compound, space group, method, result
NiGa2O4, Imma, r²SCAN+U, DOS effective mass md* of the conduction band 0.28 m0; conduction band effective density of states Nc at room temperature 3.7e+18 per cm³; energy of the next same-spin conduction band above the lowest conduction band 1.76 eV; hole effective mass mh* 2.2 m0; hole density-of-states effective mass 5.1 m0; effective density of states in the valence band at room temperature 2.8e+20 per cm³
triclinic CsSn2VBr8, No. 2, r²SCAN+U+rVV10, average on-site plus induced spin moment μs per V 2 Bohr magnetons